Simulation summary

We ran r2SCAN on LiAgAl2Se4 in I-4 and found that its electron DOS mass mde is 0.22 m_0, its 300 K effective density of conduction-band states NC is 2.5e+18 per cm³, its energy separation between the two lowest conduction bands is 0.51 eV, its valence-band hole effective mass is 2.1 m_0, its hole DOS effective mass is 5.0 m_0 and its effective DOS Nv (T = 300 K) is 2.8e+20 per cm³.
When triclinic C₂₀H₂₆N₁₀O₁₄ in #2 is calculated with r2SCAN+rVV10, the electron DOS mass mde is 11 m_0, the 300 K effective density of conduction-band states NC is 9.7e+20 per cm³, the energy separation between the two lowest conduction bands is 0.01 eV, the valence-band hole effective mass is 4.7 m_0, the hole DOS effective mass is 5.7 m_0 and the effective DOS Nv (T = 300 K) is 3.4e+20 per cm³.
When triclinic C₁₁H₁₅N₃O₄S in #2 is calculated with r2SCAN+rVV10, the electron DOS mass mde is 6.8 m_0, the 300 K effective density of conduction-band states NC is 4.4e+20 per cm³, the energy separation between the two lowest conduction bands is 0.06 eV, the valence-band hole effective mass is 6.3 m_0, the hole DOS effective mass is 6.0 m_0 and the effective DOS Nv (T = 300 K) is 3.7e+20 per cm³.
When monoclinic Na₂PtIr₂S₆ in #12 is calculated with r2SCAN, the electron DOS mass mde is 2.2 m_0, the 300 K effective density of conduction-band states NC is 8.3e+19 per cm³, the energy separation between the two lowest conduction bands is 0.31 eV, the valence-band hole effective mass is 1.3 m_0, the hole DOS effective mass is 5.0 m_0 and the effective DOS Nv (T = 300 K) is 2.8e+20 per cm³.
We ran r2SCAN on Rb2SrNpO4 in P2/m and found that its electron DOS mass mde is 16 m_0, its 300 K effective density of conduction-band states NC is 1.6e+21 per cm³, its energy of the next same-spin conduction band above the lowest conduction band is 0.07 eV, its ΔE from CBM to opposite-spin CBM is 0.40 eV, its valence-band hole effective mass is 10 m_0 and its hole DOS effective mass is 5.8 m_0.
When tetragonal Cs₂ScBr₅ in #107 is calculated with r2SCAN+rVV10, the electron DOS mass mde is 7.3 m_0, the 300 K effective density of conduction-band states NC is 4.9e+20 per cm³, the energy separation between the two lowest conduction bands is 0.06 eV, the valence-band hole effective mass is 2.5 m_0, the hole DOS effective mass is 3.5 m_0 and the effective DOS Nv (T = 300 K) is 1.6e+20 per cm³.
When tetragonal CaPb₄Se₅ in #139 is calculated with r2SCAN+rVV10, the electron DOS mass mde is 0.57 m_0, the 300 K effective density of conduction-band states NC is 1.1e+19 per cm³, the energy separation between the two lowest conduction bands is 0.01 eV, the valence-band hole effective mass is 0.23 m_0, the hole DOS effective mass is 0.64 m_0 and the effective DOS Nv (T = 300 K) is 1.3e+19 per cm³.
We ran r2SCAN on Tl2Pt(CN)4 in P21/c and found that its electron DOS mass mde is 2.8 m_0, its 300 K effective density of conduction-band states NC is 1.2e+20 per cm³, its energy separation between the two lowest conduction bands is 0.00 eV, its valence-band hole effective mass is 2.9 m_0, its hole DOS effective mass is 5.3 m_0 and its effective DOS Nv (T = 300 K) is 3e+20 per cm³.